First-principles data

[DFT (PBEsol)] NbV₅C₃ [P31m, trigonal]: density of states N(E) averaged over approximately EF ± 0.2 eV = 0.549 states/eV per atom, arithmetic mean of the Voigt and Reuss shear moduli = 80.67 GPa, Young's modulus (Voigt–Reuss–Hill average) = 216.8 GPa, elastic stiffness coefficient c11 = 451.1 GPa, elastic stiffness coefficient c12 = 140.3 GPa, elastic stiffness coefficient c13 = 114.4 GPa
[hybrid DFT (HSE06)] FeCo₇ [P6̄m2, hexagonal] (remark: doubtful: the cell isn't fully relaxed): density of states N(E) averaged over approximately EF ± 0.2 eV = 0.263 states/eV per atom, spin polarization near the Fermi level = -7.99 %, largest atomic spin magnetic moment = 3.300 Bohr magnetons
[PBEsol+SOC] Nb₃Cu₄ [I4/mmm, tetragonal]: density of states N(E) averaged over approximately EF ± 0.2 eV = 0.698 states/eV per atom
[r2SCAN+rVV10] Mn5Co [Amm2]: density of states N(E) averaged over approximately EF ± 0.2 eV = 1.194 states/eV per atom
[DFT (PBEsol)] SrPd5Ge2 [Immm], at 9 GPa: density of states N(E) averaged over approximately EF ± 0.2 eV = 0.368 states/eV per atom
[DFT (LDA)] Ru₃Co₂ [I4/mmm, tetragonal], +2.4% uniaxial strain along [001]: density of states N(E) averaged over approximately EF ± 0.2 eV = 1.275 states/eV per atom, spin polarization near the Fermi level = -7.68 %, largest atomic spin magnetic moment = 0.963 Bohr magnetons, magnetocrystalline anisotropy energy (MAE, easy axis positive) = -0.003 meV atom⁻¹, magnetocrystalline anisotropy energy density (positive for an easy axis) = -0.044 MJ/m³, M_orb for the most magnetic atomic species = 0.042 Bohr magnetons
[OFR2] Hf2TiRu [P4/mmm], +0.75% biaxial strain in the (001) plane: density of states N(E) averaged over approximately EF ± 0.2 eV = 1.280 states/eV per atom, average Fermi velocity = 2.906 10⁵ m/s, strain energy Es = 1.261 meV atom⁻¹, average in-plane stress (tensile positive) = 1.835 GPa
[vdW-DF] ordered In₀.₇₅Ga₀.₂₅P₀.₅Sb₀.₅ [Pm, monoclinic]: density of states N(E) averaged over approximately EF ± 0.2 eV = 0.090 states/eV per atom
[mBEEF] Mo₃S₄Te₂ [P3̄m1, trigonal]: density of states N(E) averaged over approximately EF ± 0.2 eV = 0.281 states/eV per atom
[DFT (LDA)] Ba₂CuOsO₆ [I4/m, tetragonal]: density of states N(E) averaged over approximately EF ± 0.2 eV = 0.828 states/eV per atom, spin polarization near the Fermi level = 23.88 %, largest atomic spin magnetic moment = 0.405 Bohr magnetons
[DFT (r2SCAN)] BaBiF₆ [R3̄m, rhombohedral], at 4 GPa: density of states N(E) averaged over approximately EF ± 0.2 eV = 0.417 states/eV per atom
[DFT (LDA)] TiPt₃SiGe [P6̄m2, hexagonal] (remark: doubtful: the smearing may have much effect on the result): density of states N(E) averaged over approximately EF ± 0.2 eV = 0.701 states/eV per atom, largest atomic spin magnetic moment = 0.000 Bohr magnetons
[LDA (VWN)] IrAg₇ [Fm3̄m, cubic]: density of states N(E) averaged over approximately EF ± 0.2 eV = 0.416 states/eV per atom
[hybrid DFT (HSE06)] full-Heusler MnIr₂Si: density of states N(E) averaged over approximately EF ± 0.2 eV = 0.238 states/eV per atom, spin polarization near the Fermi level = 99.72 %, largest atomic spin magnetic moment = 4.050 Bohr magnetons
[SCAN+rVV10] Fe3Al [Fm-3m], +2% biaxial strain in the (111) plane, other dimensions held: density of states N(E) averaged over approximately EF ± 0.2 eV = 0.930 states/eV per atom, average Fermi velocity = 2.926 10⁵ m/s, spin polarization near the Fermi level = -63.13 %, largest atomic spin magnetic moment = 2.636 Bohr magnetons [measured: unstrained Fe3Al (D03, Fm-3m): ordered moment 1.46 μB (for Fe, 298 K, A site, neutron diffraction)]
[DFT (LDA)] Ta2Ge [I4/mcm]: density of states N(E) averaged over approximately EF ± 0.2 eV = 0.601 states/eV per atom